Y2Ni2In (space group Cmmm) | GGA-PBEsol | net spin moment 0.00 Bohr magnetons per atom
Mg₅YSiH (space group P4/nmm) | r²SCAN | enthalpy of formation -0.24 eV per atom
ZrAuIn intermetallic (space group F4̄3m) | HSE | calculated smallest direct band-gap energy Eg,dir 0.88 eV | calculated band gap including spin-orbit coupling 0.58 eV
Pb3Ir3O11 (space group Pn-3), neutral O vacancy, O-rich | r²SCAN | defect formation energy -0.23 eV
mercury indium oxide (HgIn₃₁O₄₈) (space group P1̄) | r²SCAN (remark: the magnetic order is undecided) | net spin moment 0.01 Bohr magnetons per atom
TiMnCo intermetallic (space group Cmcm), (1 1 2) slab | r²SCAN | E_surf 2.46 J/m²
Li25Zr12CN23 (space group Cm) | r²SCAN | enthalpy of formation -1.22 eV per atom
strontium gallium oxide (Sr₂Ga₂O₅) (space group P2₁/c), (1 1 1̄) slab | r²SCAN | E_surf 0.89 J/m²
thorium protactinium oxide (Th₂Pa₂O₉) (space group P3̄m1), (101̄0) slab | r²SCAN | E_surf 1.14 J/m²
magnesium zinc gallium selenide (Mg₁₇Zn₅Ga₂Se₂₄) (space group Pm) | HSEsol | net spin moment 0.00 Bohr magnetons per atom
cobalt iron nitride (CoFe₃N₄) (space group P4̄3m), (1 1 0) slab | r²SCAN | E_surf 1.56 J/m²
Ta₂Co₅Ni intermetallic (space group Amm2) | r²SCAN | decomposition energy ΔEd (compound minus competing phases) 10 meV per atom | DOS at the Fermi level 0.34 per eV per atom
MgCdS2 (space group P-4m2) | r²SCAN | enthalpy of formation -1.23 eV per atom
LiNiAl2 (space group Fm-3m) | RPA on RPBE's orbitals, for r2SCAN's lowest face | E_surf (RPA) 1.41 J/m²
Ti5Ge4 (space group Pnma) | r²SCAN | enthalpy of formation -0.74 eV per atom
Ag₂Te₂Se (space group R3̄m) | r2SCAN+rVV10 | bulk elastic modulus 61 GPa
Mg₃B₂O₂ (space group R3̄m) | r²SCAN | shear modulus 118 GPa | E-modulus 284 GPa
lutetium scandium oxide (Lu₂Sc₃O₇) (space group C2/m), (1 0 1) slab | GGA-PBEsol | WF 3.19 eV
stannite SnMgCu₂S₄, (0 0 1) slab | r2SCAN+rVV10 | ionization energy 5.16 eV
Bi₂LiNaTe₂Se₂ (space group R3̄m) | HSE06 with spin-orbit coupling | difference between the direct and fundamental band gaps (HSE06+SOC) 0.06 eV | HSE06 energy gap without minus with spin-orbit interaction 0.84 eV
magnesium nickel oxide (MgNi₂O₄) (space group Pmma) | r2SCAN+U | net spin moment 0.00 Bohr magnetons per atom
thorium cobalt hydride (ThCoH₂) (space group Cmcm) | r²SCAN | enthalpy of formation -0.39 eV per atom
barium gold tin selenide (BaAu₂SnSe₄) (space group C222₁) | r²SCAN | net spin moment 0.00 Bohr magnetons per atom
Sc2HfPt3SnSb2 (space group I-4m2) | r2SCAN+rVV10 | calculated Eg 0.81 eV
rhombohedral LaFeO3 (space group R-3c) | HSE | largest atom-resolved magnetic moment 3.97 Bohr magnetons | magnetization 0.00 T | energy of the lowest non-ferromagnetic order relative to the ferromagnetic state -227 meV per magnetic atom [experiment: LaFeO3 (Pnma): ordered moment = 4.6 μB (for Fe); LaFeO3 (orthoferrite (perovskite), Pnma): saturation magnetisation = 0.00829 T (298 K, weak net moment of canted antiferromagnet)]
NaTi3VO3 (space group R3m) | r2SCAN+rVV10 | largest atom-resolved magnetic moment 1.18 Bohr magnetons | magnetization 0.00 T | Fermi-level spin polarization magnitude 0.00 %
copper iridium telluride (Cu₄Ir₈Te₁₅) (space group P3m1) | r2SCAN+rVV10 | volume per atom 22.9 A^3/atom
nickel vanadium oxide (Ni₃V₂O₈) (space group P2₁/c), (1 0 2̄) slab | r²SCAN | E_surf 0.64 J/m²
double perovskite NbScBa₂O₆ | r²SCAN | density ρ 6.04 g/cm³ | decomposition energy ΔEd (compound minus competing phases) -88 meV per atom | E_coh per atom 6.56 eV per atom
Lu₆Ca₂NaCsO₁₂ (space group C2/m) | r²SCAN | density ρ 6.62 g/cm³ | E_coh per atom 6.37 eV per atom
In₂C₃N₆ (space group R3̄c) | HSE | calculated smallest direct band-gap energy Eg,dir 3.37 eV | calculated band gap including spin-orbit coupling 3.37 eV
Bi₃SbTe₆ (space group R3̄m) | r2SCAN+rVV10 | bulk elastic modulus 30 GPa